* Sr₃Au₂In₇ (C2/m, monoclinic): r²SCAN density of states within about 0.4 eV of the Fermi level 0.392 states/eV per atom
* TiCo₂Pt (P4/mmm, tetragonal), Co_Pt[0], 32-atom cell: r2SCAN+rVV10 density of states within about 0.4 eV of the Fermi level 0.610 states/eV per atom, spin polarisation near the Fermi level -81.34 %, net spin moment of the cell 15.44 μB, largest spin moment on one atom 1.547 μB